[HSE06@PBE] GaAl3Sb4 (P3m1): theoretical energy band gap = 1.07 eV
[HSE06@PBE] CuAu-ordered Ga0.5Al0.5N, +1% biaxial strain in the (001) plane: theoretical energy band gap = 4.11 eV
[r²SCAN] GaB2N2P (No. 156), on the lattice of AlB2N2P: theoretical energy band gap = 0.86 eV
[GW (G0W0@PBE)] rock-salt NaCl (No. 225), at 4 GPa: theoretical energy band gap = 8.58 eV; vs experimental value: NaCl (NaCl type, Fm-3m) at ambient pressure: band gap 8.5 eV